First-principles data

* W: r²SCAN N(E) within ~0.4 eV of EF 0.427 states/eV per atom, isotropic shear modulus μ (Hill approximation) 160.0 GPa, E_VRH 411.5 GPa, C11 551.7 GPa, C12 204.3 GPa, C44 151.5 GPa; vs lab value: shear modulus = 160.6 GPa (293 K), Young's modulus = 411 GPa (bcc), C11 = 522.39 GPa (cubic, single crystal, 297 K), C12 = 198 GPa (cubic, single crystal, 293 K), C44 = 152 GPa (cubic, single crystal)
* Ti3In, (0001) film, about 7 Å thick, with Hf for the outermost In: GGA-PBE magnetization M 0.42 Bohr magnetons per atom
* AlIn2Ga2P3As2 in Cm: GGA-PBE E_f -0.35 eV per atom
* HfMoAs4 in Cm: PET-OMAD-S (machine-learned potential) (remark: without LO-TO splitting) maximum zone-center phonon frequency (no LO-TO splitting) 279 1/cm